First-principles data

Formula  Symmetry  Case  Method  Remark  Surface energy [J/m²]
Lu2O2Se  P63/mmc  (11-20) surface, 3.7 Å film  r2SCAN  -  1.01
orthorhombic Ni4 Ru1  Immm  (010)-oriented surface, 5.3 Å thin film  PBEsol  -  2.77
tetragonal As1 Cu1 O4  I4_1md  (110)-oriented surface, 4.5 Å thin film  SevenNet-l3i5+D3(BJ) (machine-learned potential)  -  0.68
monoclinic Co2 Ni2 Ru1  C2/m  (100)-oriented surface, 10.8 Å thin film  PBEsol  -  2.78
orthorhombic ordered Mg0.5Zn0.5Se  Pmn2_1  (100)-oriented surface, 4.1 Å thin film  SevenNet-0 (machine-learned potential)  -  0.31
orthorhombic Ba2 Bi2 Sn1  Cmc2_1  (100)-oriented surface, 7.0 Å thin film  PET-MAD-S 1.6 (machine-learned potential)  -  0.56
tetragonal Ir1 O4 Ru1  I4_1md  (110)-oriented surface, 8.9 Å thin film  HSE06  doubtful: it includes the strain energy of another functional's geometry  2.17
tetragonal Fe2 La2 O3 S2  I4/mmm  (100)-oriented surface, 3.9 Å thin film  PBEsol  -  0.77
tetragonal Ba1 Cu1 Ga3  I4mm  (100)-oriented surface, 8.8 Å thin film  PET-OMat-S (machine-learned potential)  -  0.64
cubic Co1 Ni1 Zn1 Zr1  F-43m  (110)-oriented surface, 6.3 Å thin film  MACE-MPA-0 (machine-learned potential)  -  1.55
Ni3Sn2  R-3m  (10-11) surface, 17.6 Å film  PBEsol  -  1.29
tetragonal Li1 N2 U1  I4_1/amd  (001)-oriented surface, 8.3 Å thin film  PBEsol+D3(BJ)  doubtful: it includes the strain energy of another functional's geometry  1.45
hexagonal B6 Sc1 V2  P6/mmm  (10-10)-oriented surface, 18.1 Å thin film  HSEsol  doubtful: it includes the strain energy of another functional's geometry  4.41
orthorhombic C1 Na1  Immm  (010)-oriented surface, 10.8 Å thin film  SevenNet-0 (machine-learned potential)  -  0.50
trigonal As1 Hf1 P1 Zr1  P-3m1  (11-20)-oriented surface, 9.2 Å thin film  HSE06  doubtful: it includes the strain energy of another functional's geometry  1.78
orthorhombic B4 Mn2 Mo1  Immm  (100)-oriented surface, 4.5 Å thin film  BEEF-vdW  doubtful: it includes the strain energy of another functional's geometry  3.18